First-principles data

Calculations on RbCeOSe (Pmm2, no. 25) with DFT (PBEsol) yield an electronic DOS in a window of about ±0.2 eV centered on the Fermi energy of 1.496 states/eV per atom, a mean Fermi velocity ⟨v_F⟩ of 0.418 10⁵ m/s, a spin polarization near E_F of 97.98 %, a Hill-averaged shear modulus G_H of 10.59 GPa, an E_VRH of 28.28 GPa and a maximum site-projected spin moment of 0.761 μ_B.
With PBE+D3(BJ), we obtain for Se2S (C2) (-1% biaxial strain in the (001) plane) (remark: without LO-TO splitting) a highest Γ-point phonon frequency of 302 cm^-1.
With DFT (PBE), we obtain for ordered In0.5Ga1.5O3 (Cm, no. 8) (biaxially strained by -2% in the (010) plane) a d_max from Ga to its first coordination shell of 2.139 angstrom and a strain along the (010) plane normal of 1.309 %.
With DFT (PBE), we obtain for In3Au5S4 (C2/m, no. 12) (remark: doubtful) an electronic DOS in a window of about ±0.4 eV centered on the Fermi energy of 0.152 states/eV per atom.
Calculations on Ba2CrMnO6 (P-3m1, no. 164) with DFT (PBE) yield a mean atomic volume of 13.9 Å³ per atom.
With PBE+D4, we obtain for B4N3As (Pmm2) (-0.5% biaxial strain in the (100) plane) an electronic DOS in a window of about ±0.2 eV centered on the Fermi energy of 0.037 states/eV per atom.
Calculations on ordered Cd0.5Zn0.5S (P-4m2, no. 115) with PET-MAD-S 1.6 (machine-learned potential) yield a Hill-averaged shear modulus G_H of 22.69 GPa, an E_VRH of 61.15 GPa, a stiffness matrix element C11 of 103.2 GPa, a stiffness matrix element C12 of 36.27 GPa, a stiffness matrix element C13 of 58.93 GPa and a stiffness matrix element C33 of 88.20 GPa.
Calculations on Ta4CN2 (I4/mmm, no. 139) with vdW-DF-cx (remark: doubtful: it includes the strain energy of another functional's geometry) yield a ΔE_f of -1.08 eV per atom.